Computed values

LDA predicts that ScPtNi2 (space group P4/mmm) (at 10 GPa) has a density of states N(E) averaged over approximately E_F ± 0.2 eV of 1.065 states/eV per atom, a ⟨v_F⟩ of 2.373 10⁵ m/s and a max. atomic spin moment m_s of 0.036 μB.
LDA gives Al2Y (space group I4/mmm) (on the lattice of Mg2Y) a density of states N(E) averaged over approximately E_F ± 0.2 eV of 0.920 states/eV per atom and a ⟨v_F⟩ of 5.176 10⁵ m/s.
HSE12 predicts that CaTiCu2 (space group P4/mmm) has a density of states N(E) averaged over approximately E_F ± 0.2 eV of 0.430 states/eV per atom, a spin polarisation in the vicinity of the Fermi level of -12.68 % and a max. atomic spin moment m_s of 0.599 μB.
HSE06 predicts that L21 HfPd2Sn has a density of states N(E) averaged over approximately E_F ± 0.2 eV of 0.303 states/eV per atom, a ⟨v_F⟩ of 6.327 10⁵ m/s, a Voigt–Reuss–Hill shear modulus of 24.22 GPa, an E_VRH of 69.19 GPa, a C11 of 162.9 GPa and a C12 of 161.1 GPa.
LDA predicts that Al3B2P4Sb (space group R3m) has a density of states N(E) averaged over approximately E_F ± 0.2 eV of 0.159 states/eV per atom.
SG4 predicts that Nb2Ru2CN2 (space group Imm2) has a density of states N(E) averaged over approximately E_F ± 0.2 eV of 0.502 states/eV per atom.
AM05 predicts that SrNiP (space group P-6m2) has a density of states N(E) averaged over approximately E_F ± 0.2 eV of 0.615 states/eV per atom and a ⟨v_F⟩ of 4.393 10⁵ m/s.
rev-vdW-DF2 predicts that CoPtGe2Si2 (space group R-3m) has a density of states N(E) averaged over approximately E_F ± 0.2 eV of 0.246 states/eV per atom.
SCAN predicts that Ag4In (space group C2/m) has a density of states N(E) averaged over approximately E_F ± 0.2 eV of 0.273 states/eV per atom.
LDA gives ZrPdNiGa (space group F-43m) (on the lattice of ZrPdNiSn) a density of states N(E) averaged over approximately E_F ± 0.2 eV of 0.778 states/eV per atom, a ⟨v_F⟩ of 3.633 10⁵ m/s and a max. atomic spin moment m_s of 0.000 μB.
N12 gives MgV3N (space group Pm-3m) a density of states N(E) averaged over approximately E_F ± 0.2 eV of 1.481 states/eV per atom, a Voigt–Reuss–Hill shear modulus of 39.00 GPa, an E_VRH of 109.5 GPa, a C11 of 238.9 GPa, a C12 of 164.2 GPa and a C44 of 40.13 GPa.
r2SCAN predicts that V2GaC (space group R3m) has a density of states N(E) averaged over approximately E_F ± 0.2 eV of 0.526 states/eV per atom, a ⟨v_F⟩ of 3.263 10⁵ m/s, an unscreened plasma energy averaged over polarisation directions of 4.052 eV, an ω_p (basal plane) of 4.723 eV, an unscreened plasma frequency along c of 2.154 eV and a direction-averaged ρλ of 12.20 10⁻¹⁶ Ω m².